At the LDA level, VCoNiSi3 (R3m) (+3.6% uniaxial strain along [0001]) shows a density of states within about 0.4 eV of the Fermi level of 0.541 states/eV per atom.
According to revPBE, MgNi₂P (Pnma) has a density of states within about 0.4 eV of the Fermi level of 0.386 states/eV per atom.
At the GGA-PBEsol level, RhCo (P6̄m2) shows a density of states within about 0.4 eV of the Fermi level of 1.260 states/eV per atom, a spin polarisation near the Fermi level of -16.77 %, a largest spin moment on one atom of 1.785 μB and an energy relative to the P63/mmc order of -7.584 meV/atom.
At the rVV10 level, MoSn₄S₁₀ (P3̄m1) (under 6 GPa) (remark: doubtful: the average over energy may be far from the value at the Fermi level itself, and can even change the other way) shows a density of states within about 0.4 eV of the Fermi level of 0.193 states/eV per atom.
According to LDA, HfNb₂TiO₈ (Pm) (-2.4% uniaxial strain parallel to [100]) has a density of states within about 0.4 eV of the Fermi level of 0.452 states/eV per atom.
According to rev-vdW-DF2, In2Al4N5Sb (P3m1) (at 2 GPa) has a density of states within about 0.4 eV of the Fermi level of 0.114 states/eV per atom.
According to GGA-PBE, yavapaiite-type BaMoP₂O₈ (+1.6% (001) biaxial strain, out-of-plane dimension fixed) (remark: doubtful) has a density of states within about 0.4 eV of the Fermi level of 0.227 states/eV per atom and a spin polarisation near the Fermi level of 99.66 %.
According to GGA-PBEsol, Sr₂NbRuO₆ (I4/m) (remark: doubtful) has a density of states within about 0.4 eV of the Fermi level of 0.299 states/eV per atom and a spin polarisation near the Fermi level of -52.48 %.